DFT results

r²SCAN+rVV10 gives the etch step *AsH + HF(g) → F (on 1 Ga) + *AsH-H (HF splitting its H-F bond; once the site has reacted with 1 HF) on clean GaAs(110) surface (simulation cell of 1.35 nm²) (remark: not checked against measurements; other bonds change too) an energy of the same dissociation (from the separated reactants to its lowest product found, which may be bonded otherwise than in the equation) of -0.15 eV.
HSE06-D3(BJ)//r²SCAN+rVV10 predicts that the etch step HCl(g) → Cl (on 1 Si) + H (on 1 N) (HCl splitting its H-Cl bond, starting over Si and N) on β-Si₃N₄(101̄0) surface without terminating groups (simulation cell of 1.32 nm²) (remark: not checked against measurements; other bonds change too) has an energy of the same dissociation (from the separated reactants to its lowest product found, which may be bonded otherwise than in the equation) of -4.29 eV.